formula, symmetry, case, functional, remark, result
Rh3BaGe2, P6/mmm, "Al_Ge defect, 1 of 12 replaced", r²SCAN, -, N(E) within ~0.4 eV of EF 0.360 states/eV per atom
Ti2Si3C5, Cm, -, optB88-vdW, doubtful, electron effective mass 1.14 m₀
ordered CdS0.25Se0.75, C2/m, "(010) slab, d_slab = 9.8 Å", r²SCAN, -, theoretical VBM–CBM gap 0.00 eV
Pt2Rb8AsP3, Cm, -, MACE-MPA-0 (machine-learned potential), -, heat of formation -0.37 eV/atom
OsRb2F2Cl4, C2/m, "F_i[0] defect, 36 atoms per supercell", r²SCAN, -, total spin moment per cell 9 μ_B; maximum local spin moment 1.272 μ_B
In3GaTeS3, Pm, "Sn substituting for In (next to 1 In and 3 S), 16.7% Sn", HSE06, -, theoretical widest DOS gap near the Fermi level EF 0.578 eV; theoretical E_LUMO − E_HOMO 0.000 eV
ordered In1.5Ga1.5Se4, R-3m, "V_Ga[0] defect (6-fold site), 28-site supercell, all Δμ = 0 relative to the elemental phases", MACE-MPA-0 (machine-learned potential), -, formation energy E_f 0.23 eV
PbCd2Sn2SeTe4, Cmmm, -, HSE06, -, theoretical VBM–CBM gap 0.00 eV